Computed values

We ran DFT (PBEsol) on SrGeSe2 in No. 8 (remark: without LO-TO splitting) and found that its highest-frequency Γ mode without LO–TO splitting is 182 1/cm. When Ni8Ga in I4/mmm is calculated with DFT (PBEsol) (remark: without LO-TO splitting), the highest-frequency Γ mode without LO–TO splitting is 276 1/cm. When Bi2N in I41/amd is calculated with PET-OMat-S (machine-learned potential) (remark: without LO-TO splitting), the highest-frequency Γ mode without LO–TO splitting is 189 1/cm. We ran MACE-MPA-0 (machine-learned potential) on BaAuNiGa in R3m (remark: without LO-TO splitting) and found that its highest-frequency Γ mode without LO–TO splitting is 175 1/cm. When ordered InP0.4As0.4Sb0.2 in No. 8 is calculated with DFT (r2SCAN) (remark: without LO-TO splitting), the highest-frequency Γ mode without LO–TO splitting is 313 1/cm. We ran DFT (PBEsol) on ordered Ta0.5Nb0.5As2 in No. 8 (-3% [001] uniaxial strain) (remark: without LO-TO splitting) and found that its highest-frequency Γ mode without LO–TO splitting is 301 1/cm. We ran PET-MAD-S 1.6 (machine-learned potential) on BaHfIrAl in No. 216 (remark: without LO-TO splitting) and found that its highest-frequency Γ mode without LO–TO splitting is 236 1/cm. When Hf2ZrN in Cmmm (+1.2% uniaxial strain along [010]) is calculated with MACE-MPA-0 (machine-learned potential) (remark: without LO-TO splitting), the highest-frequency Γ mode without LO–TO splitting is 397 1/cm. When ordered Cd0.25Zn0.75S0.25Te0.75 in No. 160 is calculated with PET-MAD-S 1.6 (machine-learned potential) (remark: without LO-TO splitting), the highest-frequency Γ mode without LO–TO splitting is 257 1/cm. We ran rVV10 on MgV2Cl6 in No. 12 (remark: not the ground state; without LO-TO splitting) and found that its highest-frequency Γ mode without LO–TO splitting is 312 1/cm. We ran DFT (PBEsol) on B2 NiMn in No. 221 (remark: without LO-TO splitting) and found that its highest-frequency Γ mode without LO–TO splitting is 259 1/cm. When L21 HfPd2Sn (biaxial ε_∥ = +1.6%, (001) plane) is calculated with SevenNet-l3i5 (machine-learned potential) (remark: without LO-TO splitting), the highest-frequency Γ mode without LO–TO splitting is 149 1/cm.